compound	system	functional	remark	N_s↑ − N_s↓ in the atom's PAW sphere [electrons]	n_p↑ − n_p↓ within the atomic PAW sphere [electrons]	n_d↑ − n_d↓ in the atom's PAW sphere [electrons]
low-density non-crystalline InGaZnO4 (mass density 4.75 g/cm³)	Zn atom (neighbours O at 1.94, 1.97 and 2.10 Å; nearest metal Ga at 2.76 Å; 4.22 Å from the defect) at an O vacancy holding one H (charge 0; as H on metal; the missing O was bonded to 3 In; nearest metals In at 2.2 Å, In at 2.3 Å, In at 2.4 Å, Zn at 3.2 Å and In at 3.7 Å)	DFT-r2SCAN	a learned potential made the glass; it may ionize in a larger cell; this form is never the stable one in HSE06	0.104	0.068	-0.006